Simulation summary

1. ordered W0.75Mo0.25 (I4/mmm, tetragonal), (100)-oriented surface, 6.7 Å film: PET-OMat-S (machine-learned potential) γ_surf 3.12 J m⁻²
2. ordered Ga0.375Al0.625As (Pmm2, orthorhombic), substitutional Si impurity at the Ga site (site 1 of 2), 1 in 6: hybrid DFT (HSE06) theoretical largest energy gap near the Fermi level 1.629 eV, theoretical highest occupied to lowest unoccupied eigenvalue gap 0.000 eV
3. ordered In0.25Al0.75N (Cmmm, orthorhombic), substitutional Sc impurity at the In site, 1 in 4: hybrid DFT (HSE06) theoretical largest energy gap near the Fermi level 4.450 eV, theoretical highest occupied to lowest unoccupied eigenvalue gap 4.450 eV
4. TaPt2S2Se4 (P3m1), neutral S-on-Se antisite (site 2 of 4), 36-atom cell, from the pure elements: vdW-DF-cx (remark: doubtful: it includes the strain energy of another functional's geometry) E_form -0.70 eV
5. Be2Cd2Sn3PbAs8 (C2, monoclinic): DFT (PBEsol) ΔEf -0.07 eV per atom
6. MgTiPd (P4/nmm, tetragonal), neutral Pd-on-Ti antisite defect, 54-atom cell: AM05 DOS within ~0.4 eV of EF 0.609 states/eV per atom
7. CaAg2TeSe4 (Imma, orthorhombic), (110)-oriented surface, 11.3 Å film: hybrid DFT (HSE06) electron affinity (EA) 4.86 eV
8. Mg4VO5 (I4/m, tetragonal), (001)-oriented surface, 8.5 Å film: optB88-vdW (remark: not the ground state) maximum site-projected spin moment 2.695 μ_B